Calculated properties

Q: What does LDA on r2SCAN+rVV10 geometries give for an isolated TiO2(101) slab of 6 cation layers cleaved from bulk anatase (I41/amd) (bare 2×1 supercell of 39 Å² with 1 Si substituting for Ti, dopants in the surface cation layer) (remark: not checked against measurements)?
A: The solution energy (taking up α-cristobalite and giving off rutile TiO2) is 0.752 eV per Si and the change in vacuum-level discontinuity on dopant incorporation (surface near the dopants minus remote surface) is 0.17 eV.

Task: estimate the one-shot HSE06 on r2SCAN+rVV10 orbitals and geometries result for a substrate-free HfO2 film with a thickness of 6 cation layers, cut parallel to the (111) plane of the polar Pca21 crystal (1×2 slab, polar direction c, coverage of 2 OH⁻ (positive face) and 2 H⁺ (negative face) per 90 Å² cell, 1 substitutional Si per cell on the Hf sublattice in the negative face's first cation plane) (remark: not checked against measurements).
Answer: energy of solution of silicon from α-cristobalite, releasing monoclinic HfO2 0.987 eV per Si